TaNbC in #156, neutral Nb vacancy, cell size N$_{atoms}$ = 27 by WC → density of states within about 0.4 eV of the Fermi level 0.458 states/eV per atom
CuInGe2O6 in R3 by PBE+U → density of states within about 0.4 eV of the Fermi level 0.043 states/eV per atom
MnTe in P63/mmc, Sb substituting for Te, 1 in 16 by DFT (LDA) → density of states within about 0.4 eV of the Fermi level 1.228 states/eV per atom, spin polarisation near the Fermi level -31.45 %
Au in Fm-3m, neutral Au interstitial, 27-atom cell by DFT-PBE (remark: doubtful: the k-mesh, or the interpolation on it, may be too coarse) → density of states within about 0.4 eV of the Fermi level 0.302 states/eV per atom
Ta$_{2}$WS$_{6}$, 2D sheet by PBE+SOC → density of states within about 0.4 eV of the Fermi level 0.486 states/eV per atom
CeMo$_{2}$CSi$_{2}$ in #65, biaxially strained by +1% in the ordered crystal's own (110) plane by DFT-PBEsol → density of states within about 0.4 eV of the Fermi level 1.003 states/eV per atom
WMo$_{2}$VS$_{8}$ in #25, As-on-S substitution (next to 1 Mo and 2 W), 12.5% As substitution by PBE+D3(BJ) (remark: doubtful) → density of states within about 0.4 eV of the Fermi level 0.463 states/eV per atom
NbTaS$_{2}$Se$_{2}$ in #156 by PBE+D3(BJ) (remark: doubtful) → density of states within about 0.4 eV of the Fermi level 0.648 states/eV per atom
Ge5C3 in Pmm2, P substituting for C (site 2 of 2), 8.33% P by GFN1-xTB (tight binding) → density of states within about 0.4 eV of the Fermi level 0.095 states/eV per atom
HfZr$_{3}$C$_{3}$N in #38 by DFT-PBE → density of states within about 0.4 eV of the Fermi level 0.196 states/eV per atom, energy of mixing from HfZr3N4 and HfZr3C4 in the Cmmm structure -41.45 meV/atom
YSi2 in P6/mmm, neutral C interstitial, 24-atom cell by DFT-PBE → density of states within about 0.4 eV of the Fermi level 0.456 states/eV per atom
ThAsTe in #129 by r2SCAN+SOC → density of states within about 0.4 eV of the Fermi level 0.253 states/eV per atom